First-principles data

Within r²SCAN, ZnAu2F8 [P21/c] is found to have a first-order pressure coefficient of the electronic gap of -7.7 meV/GPa, a calculated derivative of the band gap with respect to ln V of 0.19 eV, a calculated direct-gap volume deformation potential aV of 0.45 eV and a bulk modulus −V(∂P/∂V) of 24.5 GPa.